First-principles data

Compound  Case  Method  Result
zinc-blende GaP  Ta atom occupying a Ga lattice site  DD-RSH-CAM  distance from the Ta atom to its nearest neighbour, P (charge -1) 2.39 Å; displacement of the Ta atom from the lattice site (charge -1) 0.09 Å
zinc-blende AlP  Ta atom occupying an Al lattice site  HSE06  distance from the Ta atom to its nearest neighbour, P (charge +2) 2.40 Å; displacement of the Ta atom from the lattice site (charge +2) 0.06 Å; distance from the Ta atom to its nearest neighbour, P (charge +1) 2.41 Å; displacement of the Ta atom from the lattice site (charge +1) 0.06 Å; distance from the Ta atom to its nearest neighbour, P (charge 0) 2.43 Å; displacement of the Ta atom from the lattice site (charge 0) 0.01 Å